Calculated properties

HSE06 on r2SCAN geometries predicts that an H atom (neighbours Ga at 1.58 Å (which has 3 O), Zn at 1.67 Å (3 O); nearest O at 2.27 and 2.65 Å) at an O vacancy holding one H (charge -1; as H on metal; the missing O was bonded to 1 In, 2 Ga and 1 Zn; nearest metals Ga at 1.7 Å, Zn at 2.1 Å, In at 2.3 Å, Ga at 2.6 Å and Ga at 3.4 Å) in amorphous In-Ga-Zn oxide (In:Ga:Zn = 1:4:1) (remark: such values missed their lab check, which had only other elements; a learned potential made the glass; metals trap two of the electrons, and in HSE06 such forms are almost never as stable as charge +1; includes a lasting rearrangement of the glass) has a C_Q(²H) of 0.108 MHz and a quadrupolar asymmetry parameter ηQ of 0.14.

LAK on r2SCAN geometries predicts that an H atom (neighbours In at 1.92 Å (which has 5 O), In at 1.96 Å (4 O); nearest O at 2.67 and 2.75 Å) at interstitial H (charge -1; as H on metal; nearest metals In at 1.9 Å, In at 2.0 Å, In at 3.0 Å, Zn at 3.5 Å and Zn at 3.6 Å) in amorphous InGaZnO_x (In/Ga/Zn molar ratio 2/1/3) (remark: such values missed their lab check, which had only other elements; a learned potential made the glass; usually not the lowest form at this charge; includes a lasting rearrangement of the glass) has a C_Q(²H) of 0.066 MHz and a quadrupolar asymmetry parameter ηQ of 0.04.